With r²SCAN, we obtain for C1-structure NiSi2(111) with Si termination and one F adatom per simulation cell (cut with its top layer 0.78 Å above the next (Ni) layer, 151 Å² surface cell) a d_Si-F (mean, added atom–substrate bonds) of 1.60 angstrom.
Calculations on I4/mmm Pt2Si(112) with one adsorbed F atom per cell (137 Å² surface cell) with r²SCAN yield a d_Si-F (mean, added atom–substrate bonds) of 1.61 angstrom.